First-principles data

BLYP predicts that NbMo$_3$S$_7$Se (space group #156) (remark: doubtful) has a density of states within about 0.4 eV of the Fermi level of 0.193 states/eV per atom. r2SCAN meta-GGA predicts that Ru$_2$IrCo (space group #156) ((0001)-plane biaxial strain: +2%, cell clamped out of plane) has a density of states within about 0.4 eV of the Fermi level of 0.959 states/eV per atom, a spin polarisation near the Fermi level of -15.53 % and a largest spin moment on one atom of 2.141 μB. WC gives lacunar spinel Mo$_4$AlS$_8$ (space group #216) a density of states within about 0.4 eV of the Fermi level of 0.514 states/eV per atom. DFT-LDA gives ReTe2 (space group Pa-3) (remark: doubtful) a density of states within about 0.4 eV of the Fermi level of 1.023 states/eV per atom. GGA-PBEsol gives HfVO4 (space group P21/c) (+1.6% uniaxial strain along [010]) (remark: doubtful) a density of states within about 0.4 eV of the Fermi level of 0.421 states/eV per atom. GGA-PBEsol gives SnPb$_5$C$_4$Ge$_2$ (space group #156) (P = 2 GPa) a density of states within about 0.4 eV of the Fermi level of 0.241 states/eV per atom. GGA-PBE predicts that ordered Ta$_{0.25}$Nb$_{0.75}$N (space group #5) (C2 site ordering, fraction of unlike pairs = 38%) has a density of states within about 0.4 eV of the Fermi level of 0.114 states/eV per atom. optB88-vdW gives Bi$_3$InGa$_2$N$_6$ (space group #156) a density of states within about 0.4 eV of the Fermi level of 0.235 states/eV per atom.